Task: estimate the PET-MAD-S 1.6 (machine-learned potential) result for Zn2ZrTiN4 [P2/m].
Answer: shear modulus (Hill average) 87.46 GPa, Young's modulus (Hill average) 229.3 GPa, highest zone-centre vibration of the computed cell 679.6 cm⁻¹, Poisson's ratio (Hill average) 0.311, longitudinal speed of sound in a polycrystal 7.054 km/s and transverse speed of sound in a polycrystal 3.697 km/s